DFT results

rhombohedral HfPtGa₆ (R3̄m, No. 166) was studied in r2SCAN, where its permittivity at 633 nm (ε1) equals 9.0 and its permittivity at 633 nm (ε2) equals 29. tetragonal K₆Co₂O₅ (P4₂/mnm, No. 136) was studied in r²SCAN+U, where its electrons per atom (filled shells, K 3p) equals 5.9, its band centre from the valence band top (filled shells, K 3p) equals -13.89 eV, its electrons per atom (filled shells, Co 3d) equals 7.2, its band centre from the valence band top (filled shells, Co 3d) equals -2.98 eV, its electrons per atom (filled shells, O 2p) equals 5.3 and its band centre from the valence band top (filled shells, O 2p) equals -2.23 eV. monoclinic Au₂PoS (Cm, No. 8) was studied in r²SCAN+rVV10, where its resistivity times mean free path along worst axis equals 158 ×10⁻¹⁶ Ω m². Within r2SCAN, monoclinic Sc₄Mg₅Co₂ (P2/m, No. 10) is found to have a formation energy of -0.09 eV/atom. Within r²SCAN+rVV10, monoclinic KFe₄HC₁₃O₁₃ (Cc, No. 9) is found to have a gap slope with pressure of 16.0 meV/GPa, a calculated gap slope with log volume of -0.25 eV, a calculated least direct gap slope with log volume of -0.28 eV and a hydrostatic bulk modulus of 15.9 GPa. Mg2SiTe4 (I-42m) was studied in r²SCAN+rVV10, where its calculated least direct gap with spin-orbit coupling equals 2.18 eV. Within r2SCAN, tetragonal MnFeRh₄Ga₂ (P4/mmm, No. 123) is found to have a volume of 13.5 Å³/atom. Within r2SCAN, CsK2CoO2 (I4/mmm) is found to have an electron effective mass of 0.69 m_e. hexagonal Y₅Sn₃Ge (P6₃/mcm, No. 193) was studied in r2SCAN, where its formation energy equals -0.91 eV/atom. Within r2SCAN, CeAm5N6 (C2/m) is found to have a states at Fermi level with spin-orbit coupling of 1.18 per eV per atom. Within r²SCAN+U, monoclinic Sr₂ScUO₆ (P2₁/c, No. 14) is found to have an other spins edge below the valence band top of 1.29 eV and an other spins edge above the conduction band bottom of 0.18 eV. Within HSE06, C28H24N8O10Zn (P-1) is found to have a calculated least direct gap of 2.97 eV and a calculated band gap with spin-orbit coupling of 2.94 eV. Ni6Cu5Zn (Immm) was studied in r2SCAN, where its volume equals 11.0 Å³/atom. Within r2SCAN, tetragonal ZrTiCu (I4mm, No. 107) is found to have a reflectance (450 nm) of 64 %, a reflectance (550 nm) of 63 %, a reflectance (633 nm) of 59 % and a reflectance (650 nm) of 59 %. Within r2SCAN, cubic Ir₂Si (Fm3̄m, No. 225) is found to have a permittivity at 633 nm (ε1) of -12 and a permittivity at 633 nm (ε2) of 8.2. monoclinic C₁₂H₈CdI₂N₂ (C2/c, No. 15) was studied in r²SCAN+rVV10, where its distance to the next valence band equals 0.04 eV.